Calculated properties

Crystal; Symmetry; System; Method; Remark; Result
4H-SiC; P63mc; As on Si's site next to Ga on Si's site, in its lowest form at each charge; DD-r²SCAN; not checked against measurements; "Ω_rel at q = 0 6.1 Å^3; strain derivative of the formation energy in charge state 0 under tensile biaxial strain in the (001) plane -161 meV/%; dE_f/dε for uniaxial stress ∥ [100] (ε > 0 in tension, q = 0, min. over orientations) -66 meV/%; rate of change of the formation energy with uniaxial-stress tensile strain along [100], q = 0, highest value over orientations -63 meV/%"
zinc-blende ZnS; -; chromium substituting for zinc, lowest-energy configuration for each charge state; HSE06; not checked against measurements; "relaxation volume for q = +1, EF at the VBM 3.6 Å^3; ΔV_rel (q = +1, EF = EC) 13.7 Å^3; minimum dE_f/dε over defect orientations for biaxial tensile strain in the (001) plane, q = +1, EF at the VBM -42 meV/%; maximum dE_f/dε over defect orientations for biaxial tensile strain in the (001) plane, q = +1, EF at the VBM 0 meV/%; rate of change of the formation energy with uniaxial-stress tensile strain along [110], q = +1, Fermi energy at the valence band edge, lowest value over orientations -43 meV/%; upper limit over orientations of the formation energy vs. tensile strain slope, uniaxial stress along [110], charge +1, Fermi energy at the valence band edge 0 meV/%"
rutile SnO₂; -; antimony substituting for tin neighboring the oxygen vacancy, lowest-energy configuration for each charge state; r2SCAN; "the pair may not be bound; not checked against measurements"; "relaxation volume for q = +3, EF at the VBM 0.6 Å^3; ΔV_rel (q = +3, EF = EC) 26.4 Å^3; linear strain dependence of the formation energy under in-plane biaxial tension on (001), defect charge +3, Fermi level pinned at the valence band edge 33 meV/%; formation energy change per unit tensile strain under [100] uniaxial stress, q = +3, EF at the valence band maximum 7 meV/%"
N1 Ta2; P-31m, trigonal; Ar trapped at a vacancy of N, most stable inequivalent N site, Ar with 4 Ta + 2 N neighbours, host Ta atoms displaced from their lattice positions; r2SCAN; rough, from a coarse k-mesh; Ω_rel 17.4 Å^3
HfZrO4; Pc; Al on Zr's site next to F on O's site, an ordered alloy, in its lowest form at each charge; HSE06; not checked against measurements; "relaxation volume for q = -2, EF at the VBM 2.8 Å^3; ΔV_rel (q = -2, EF = EC) -0.7 Å^3; linear strain dependence of the formation energy under in-plane biaxial tension on (001), defect charge -2, Fermi level pinned at the valence band edge -11 meV/%; formation energy change per unit tensile strain under [100] uniaxial stress, q = -2, EF at the valence band maximum 10 meV/%"
C1 W1; P-6m2, hexagonal; diffusion of interstitial chlorine, in its stable configuration Cl displaces C and occupies its site, at the highest-energy transition state for 3D diffusion, Cl coordinated by 4 C and 4 W; r2SCAN; rough, from a coarse k-mesh; Ω_rel 18.8 Å^3
cubic AlAs; -; oxygen substituting for arsenic neighboring the aluminum vacancy, lowest-energy configuration for each charge state; HSE06; "the spin is unsure; not checked against measurements"; "Ω_rel at q = 0 -31.2 Å^3; strain derivative of the formation energy in charge state 0 under tensile biaxial strain in the (001) plane 154 meV/%; dE_f/dε for uniaxial stress ∥ [110] (ε > 0 in tension, q = 0, min. over orientations) 16 meV/%; rate of change of the formation energy with uniaxial-stress tensile strain along [110], q = 0, highest value over orientations 135 meV/%"
bixbyite Y₂O₃; -; germanium substituting for yttrium neighboring zirconium substituting for yttrium, lowest-energy configuration for each charge state; DD-r²SCAN; not checked against measurements; "relaxation volume for q = -1, EF at the VBM 1.0 Å^3; ΔV_rel (q = -1, EF = EC) -3.7 Å^3"
rock-salt MgO; -; sodium substituting for magnesium neighboring titanium substituting for magnesium, lowest-energy configuration for each charge state; HSE06; not checked against measurements; "relaxation volume for q = -1, EF at the VBM 9.1 Å^3; ΔV_rel (q = -1, EF = EC) -1.2 Å^3"
ferroelectric orthorhombic HfO₂; -; nitrogen substituting for oxygen neighboring strontium substituting for hafnium, lowest-energy configuration for each charge state; r2SCAN; not checked against measurements; "relaxation volume for q = -1, EF at the VBM 13.9 Å^3; ΔV_rel (q = -1, EF = EC) 12.1 Å^3; linear strain dependence of the formation energy under in-plane biaxial tension on (001), defect charge -1, Fermi level pinned at the valence band edge -203 meV/%; formation energy change per unit tensile strain under [100] uniaxial stress, q = -1, EF at the valence band maximum -77 meV/%"
Al1 Nb3; Pm-3n, cubic; rearranged defect that began as N on Nb's site; r2SCAN; "the lattice has imaginary phonons in one or more functionals; a host atom left its site as it relaxed; may depend on the cell's size"; "defect relaxation volume (216-site supercell) -7.7 Å^3; d_min(defect–Al) 1.97 Å; off-site displacement of N from its initial lattice site 1.30 Å; QTAIM charge of the N defect atom -1.87 e"
ZB GaAs; -; antimony in an interstitial position, in the lowest-lying minimum on its diffusion path; HSE06; "a rival form or path lies close; the same calculation in r2SCAN missed its lab check"; "relaxation volume for q = +1, EF at the VBM 39.7 Å^3; ΔV_rel (q = +1, EF = EC) 58.4 Å^3"
zircon (ZrSiO₄); -; hafnium in an interstitial position, in the lowest-lying minimum on its diffusion path; r2SCAN; not checked against measurements; "relaxation volume for q = +4, EF at the VBM 18.4 Å^3; ΔV_rel (q = +4, EF = EC) 36.1 Å^3"
Hf1 N1; Fm-3m, cubic; C trapped at a vacancy of Hf, 1 N neighboring C, with off-lattice displacement of host N; r2SCAN; rough, from a coarse k-mesh; Ω_rel 3.3 Å^3
alpha-Al₂O₃; -; yttrium substituting for aluminum neighboring the oxygen vacancy, lowest-energy configuration for each charge state; r2SCAN; not checked against measurements; "relaxation volume for q = +2, EF at the VBM 12.5 Å^3; ΔV_rel (q = +2, EF = EC) 28.4 Å^3; linear strain dependence of the formation energy under in-plane biaxial tension on (001), defect charge +2, Fermi level pinned at the valence band edge -63 meV/%; rate of change of the formation energy with uniaxial-stress tensile strain along [100], q = +2, Fermi energy at the valence band edge, lowest value over orientations -43 meV/%; upper limit over orientations of the formation energy vs. tensile strain slope, uniaxial stress along [100], charge +2, Fermi energy at the valence band edge 0 meV/%"
wurtzite AlN; P6₃mc, hexagonal; yttrium substituting for aluminum neighboring a nitrogen self-interstitial, lowest-energy configuration for each charge state; DD-r²SCAN; not checked against measurements; "Ω_rel at q = 0 21.6 Å^3; strain derivative of the formation energy in charge state 0 under tensile biaxial strain in the (001) plane -638 meV/%; dE_f/dε for uniaxial stress ∥ [100] (ε > 0 in tension, q = 0, min. over orientations) -241 meV/%; rate of change of the formation energy with uniaxial-stress tensile strain along [100], q = 0, highest value over orientations -220 meV/%"
diamond cubic Si; Fd-3m, cubic; indium substitutional neighboring nickel in an interstitial position, lowest-energy configuration for each charge state; HSE06; -; "relaxation volume for q = -1, EF at the VBM 14.9 Å^3; ΔV_rel (q = -1, EF = EC) 17.7 Å^3; linear strain dependence of the formation energy under in-plane biaxial tension on (001), defect charge -1, Fermi level pinned at the valence band edge -115 meV/%; rate of change of the formation energy with uniaxial-stress tensile strain along [110], q = -1, Fermi energy at the valence band edge, lowest value over orientations -58 meV/%; upper limit over orientations of the formation energy vs. tensile strain slope, uniaxial stress along [110], charge -1, Fermi energy at the valence band edge -49 meV/%"
rutile GeO₂; -; gold substituting for germanium, lowest-energy configuration for each charge state; r2SCAN; not checked against measurements; "relaxation volume for q = -1, EF at the VBM 12.3 Å^3; ΔV_rel (q = -1, EF = EC) 4.1 Å^3"
zinc-blende SiGe; -; nickel substituting for silicon, atomically ordered alloy, global-minimum geometry for each charge state q; DD-r²SCAN; "the spin is unsure; not checked against measurements"; "relaxation volume for q = -1, EF at the VBM -4.7 Å^3; ΔV_rel (q = -1, EF = EC) -2.0 Å^3; minimum dE_f/dε over defect orientations for biaxial tensile strain in the (001) plane, q = -1, EF at the VBM -78 meV/%; maximum dE_f/dε over defect orientations for biaxial tensile strain in the (001) plane, q = -1, EF at the VBM 88 meV/%; rate of change of the formation energy with uniaxial-stress tensile strain along [110], q = -1, Fermi energy at the valence band edge, lowest value over orientations -75 meV/%; upper limit over orientations of the formation energy vs. tensile strain slope, uniaxial stress along [110], charge -1, Fermi energy at the valence band edge 42 meV/%"
C-type Sc₂O₃; -; fluorine substituting for oxygen neighboring the oxygen vacancy, in the lowest-lying minimum on its diffusion path; PBEsol; "a rival form or path lies close; not checked against measurements"; "relaxation volume for q = +1, EF at the VBM 0.9 Å^3; ΔV_rel (q = +1, EF = EC) 1.9 Å^3"
rock-salt TiC; -; beryllium substituting for titanium; r2SCAN; not checked against measurements; "Ω_rel -1.2 Å^3; strain derivative of the formation energy under tensile biaxial strain in the (001) plane 29 meV/%; strain derivative of the defect formation energy under uniaxial tension along [100] 12 meV/%"
Ge-I; -; gallium-vacancy complex, lowest-energy configuration for each charge state; DD-r²SCAN; -; "relaxation volume for q = -2, EF at the VBM -12.7 Å^3; ΔV_rel (q = -2, EF = EC) -28.2 Å^3; minimum dE_f/dε over defect orientations for biaxial tensile strain in the (001) plane, q = -2, EF at the VBM 52 meV/%; maximum dE_f/dε over defect orientations for biaxial tensile strain in the (001) plane, q = -2, EF at the VBM 124 meV/%; rate of change of the formation energy with uniaxial-stress tensile strain along [110], q = -2, Fermi energy at the valence band edge, lowest value over orientations -10 meV/%; upper limit over orientations of the formation energy vs. tensile strain slope, uniaxial stress along [110], charge -2, Fermi energy at the valence band edge 62 meV/%"
Al3Hf; I4/mmm; interstitial N next to a vacancy of Hf, D022 structure; r2SCAN; -; "defect relaxation volume (256-site supercell) -1.2 Å^3; d_min(defect–Al) 1.89 Å; distance from the N defect atom to the center of the vacant site 1.91 Å; QTAIM charge of the N defect atom -2.43 e"
B4 ZnO; -; nitrogen substituting for oxygen neighboring lithium in an interstitial position, lowest-energy configuration for each charge state; HSE06; not checked against measurements; "Ω_rel at q = 0 5.8 Å^3; strain derivative of the formation energy in charge state 0 under tensile biaxial strain in the (001) plane -49 meV/%; dE_f/dε for uniaxial stress ∥ [100] (ε > 0 in tension, q = 0, min. over orientations) -16 meV/%; rate of change of the formation energy with uniaxial-stress tensile strain along [100], q = 0, highest value over orientations -9 meV/%"